Formula, Case, Theory, Result
gas-phase reaction RuCpEt(CO)2 + H2O → RuCp(OH)(CO)2 + C2H6, -, PBE0-D3(BJ), absolute value of the TS imaginary frequency 924 1/cm; length of the O-H bond being cleaved at the first-order saddle point 1.404 Å; length of the Ru-C bond being cleaved at the first-order saddle point 2.359 Å; C···H separation in the TS structure for the nascent bond 1.281 Å; Ru···O separation in the TS structure for the nascent bond 2.122 Å
the gas-phase reaction Zr(N(CH3)2)3Cp → Zr(CH3NCH2)(N(CH3)2)Cp + HN(CH3)2, -, PBE0-D3(BJ), TS imaginary mode frequency (absolute value) 1412 1/cm; transition-state C–H bond length for the bond being broken 1.499 Å; transition-state Zr–N bond length for the bond being broken 2.249 Å; TS N···H distance (bond formation) 1.299 Å
the gas-phase reaction B(NEtMe)3 + H2O → B(NEtMe)2(OH) + HNEtMe, -, PBE0-D3(BJ), absolute value of the TS imaginary frequency 1218 1/cm; length of the O-H bond being cleaved at the first-order saddle point 1.177 Å; length of the B-N bond being cleaved at the first-order saddle point 1.604 Å; N···H separation in the TS structure for the nascent bond 1.332 Å; B···O separation in the TS structure for the nascent bond 1.749 Å
gas-phase reaction SiH2Me2 + H2O → SiHMe2(OH) + H2, -, PBE0-D3(BJ), absolute value of the TS imaginary frequency 1062 1/cm; length of the O-H bond being cleaved at the first-order saddle point 1.105 Å; length of the Si-H bond being cleaved at the first-order saddle point 1.774 Å; interatomic distance of the forming hydrogen-hydrogen bond in the transition structure 1.163 Å; Si···O separation in the TS structure for the nascent bond 1.907 Å
gas-phase reaction BiH2(hmds) → BiH + SiMe3(NHSiMe3), hmds: bis(trimethylsilyl)amido, PBE0-D3(BJ), absolute value of the TS imaginary frequency 1419 1/cm; length of the Bi-H bond being cleaved at the first-order saddle point 1.853 Å; length of the Bi-N bond being cleaved at the first-order saddle point 2.350 Å; N···H separation in the TS structure for the nascent bond 1.542 Å
gas-phase reaction AsH2(iPr) → AsH3 + propene, -, PBE0-D3(BJ), absolute value of the TS imaginary frequency 939 1/cm; length of the C-H bond being cleaved at the first-order saddle point 1.312 Å; length of the As-C bond being cleaved at the first-order saddle point 2.790 Å; As···H separation in the TS structure for the nascent bond 1.831 Å
gas-phase reaction ZnH(OH) → Zn + H2O, -, PBE0-D3(BJ), absolute value of the TS imaginary frequency 1138 1/cm; length of the Zn-H bond being cleaved at the first-order saddle point 1.602 Å; length of the Zn-O bond being cleaved at the first-order saddle point 1.930 Å; O···H separation in the TS structure for the nascent bond 1.685 Å
gas-phase reaction Nb(OtBu)5 + H2O → Nb(OH)(OtBu)4 + tBuOH, -, PBE0-D3(BJ), absolute value of the TS imaginary frequency 885 1/cm; length of the O-H bond being cleaved at the first-order saddle point 1.229 Å; length of the Nb-O bond being cleaved at the first-order saddle point 2.171 Å; O···H separation in the TS structure for the nascent bond 1.188 Å; Nb···O separation in the TS structure for the nascent bond 2.221 Å